Simulation summary

formula, system, theory, remark, result
C on O's site near the interface of amorphous Al2O3 on β-Ga2O3(-201), depth 3.4 Å in β-Ga2O3 (from interface 1), HISS, one site in one model; includes a wider rearrangement of the stack; an unsure charge correction; its depth differs with its charge; the same calculation in HSE06 missed its lab check, (+4/+2) charge transition level above the VBM of β-Ga2O3 3.51 eV
V_O + N near the interface of amorphous SiO2 on beta-Ga2O3(-201), depth 1.0 Å in β-Ga2O3 (from interface 1), HISS, one site in one model; a metastable level in HSE06; the passivant doesn't stay bonded at the defect; the defect moves or rebonds away from this site; includes a wider rearrangement of the stack; the same calculation in HSE06 missed its lab check, (+4/+3) charge transition level above the VBM of β-Ga2O3 2.81 eV